Simulation summary

r2SCAN run on HgBe4Te5 (No. 5) finished: incompressibility = 55 GPa
r2SCAN run on Ta3NbGa2C (No. 227) finished: magnetic moment per atom = 0.0 μ_B/atom
r2SCAN run on Mg6Rh5Au (No. 65), (132) face finished: surface energy per unit area = 1.6 J m⁻²
PBEsol run on SrLaAlGeO6 (No. 99) finished: magnetic moment per atom = 0.0 μ_B/atom
r2SCAN run on Ba6Mo5O20(AsO4) (P-1) finished: E_form = -2.6 eV/atom
r2SCAN+rVV10 run on NbMnFe2Sn8 (No. 89) finished: magnetic moment per atom = 0.6 μ_B/atom
r2SCAN run on Al17Si2P17 (No. 160) finished: E_form = -0.7 eV/atom
B3LYP run on Nb9As4S8 (No. 189) finished: mass density = 5.95 g/cm³
HSE06 run on CuAlSeS (No. 24) finished: magnetic moment per atom = 0.0 μ_B/atom
r2SCAN+rVV10 run on BaPbTe2 (R-3m) finished: modulus of rigidity = 20 GPa, Young modulus = 52 GPa
r2SCAN+rVV10 run on CsSc16Hf12B6S24 (No. 10) finished: weighted surface energy γ̄ (Wulff shape) = 0.63 J m⁻², area fraction of the dominant facet family in the Wulff shape = 71 %, Wulff shape flatness = 4.33, crystal elongation from the Wulff construction = 1.02, Wulff crystal sphericity = 0.63, nanoparticle formation energy (size 5 nm) = -1.682 eV/atom
r2SCAN run on Zr6C5O (No. 12), (10-1) face finished: work function = 3.1 eV
r2SCAN+rVV10 run on CuMg2GaTe4 (No. 121) finished: incompressibility = 46 GPa
r2SCAN run on Al7Ge33 (No. 147) finished: magnetic moment per atom = 0.0 μ_B/atom
r2SCAN run on Mg2BeAsBr3 (No. 164) finished: mass density = 3.77 g/cm³, formation energy with respect to competing phases = 4 meV/atom, cohesive energy of the solid = 3.27 eV/atom
HSEsol run on Pb31TeSe32 (No. 1) finished: mass density = 8.28 g/cm³, formation energy with respect to competing phases = 25 meV/atom